PBEsol run on MgGeZnO3 (P3m1) finished: reciprocal of the direction-averaged inverse hole effective mass = 1.780 m_e
PBE+D3(BJ) run on MoW3S7Se (P3m1), uniaxial strain ∥ [1-100]: -0.5% finished: reciprocal of the direction-averaged inverse hole effective mass = 0.861 m_e, elastic strain energy = 0.354 meV atom⁻¹, uniaxial stress (tension positive) = -1.164 GPa
PBEsol run on Na3B2Ta2NbO12 (Amm2) finished: reciprocal of the direction-averaged inverse hole effective mass = 1.857 m_e
r2SCAN run on rock salt BaSe (Fm-3m), uniaxial strain ∥ [111]: +3.6% finished: reciprocal of the direction-averaged inverse hole effective mass = 0.538 m_e, elastic strain energy = 6.627 meV atom⁻¹, uniaxial stress (tension positive) = 1.667 GPa
GLLB-SC run on H4ScNF4 (I4/mcm), at 4 GPa (remark: doubtful) finished: reciprocal of the direction-averaged inverse hole effective mass = 1.768 m_e
r2SCAN run on CdI2-type HfS2, (0001)-plane biaxial strain: -3% finished: reciprocal of the direction-averaged inverse hole effective mass = 0.343 m_e
PBEsol run on Zn4HgS3Se2 (R3m) finished: reciprocal of the direction-averaged inverse hole effective mass = 0.318 m_e
r2SCAN run on NiWO4 (P2/c), -1.2% uniaxial strain along [001] (remark: doubtful) finished: reciprocal of the direction-averaged inverse hole effective mass = 2.274 m_e
PBE run on Pb2SbTaO6 (Amm2) finished: reciprocal of the direction-averaged inverse hole effective mass = 0.474 m_e
LDA run on orthorhombic perovskite GaYO3 finished: reciprocal of the direction-averaged inverse hole effective mass = 1.107 m_e
revPBE run on MgZnSn2O6 (R3) finished: reciprocal of the direction-averaged inverse hole effective mass = 2.369 m_e
r2SCAN run on Y3Sc2B3N8 (Pm) (remark: doubtful) finished: reciprocal of the direction-averaged inverse hole effective mass = 1.290 m_e
PBE run on PbSi9 (I-4), +1.8% shear, axes [110] and [001] finished: reciprocal of the direction-averaged inverse hole effective mass = 0.212 m_e, elastic strain energy = 1.451 meV atom⁻¹, shear component of the stress tensor = 1.173 GPa
r2SCAN run on AlGa2ScO6 (R3), R3-ordered, unlike-pair fraction 54% (remark: doubtful) finished: reciprocal of the direction-averaged inverse hole effective mass = 2.215 m_e
PBEsol run on TaBiPb2O6 (Amm2), (001)-plane biaxial strain: -1% finished: reciprocal of the direction-averaged inverse hole effective mass = 0.653 m_e, elastic strain energy = 1.390 meV atom⁻¹, direction-averaged in-plane stress σ_ip (positive for tension) = -1.304 GPa
rev-vdW-DF2 run on ordered WS0.5Se1.5 (C2/m) finished: reciprocal of the direction-averaged inverse hole effective mass = 0.883 m_e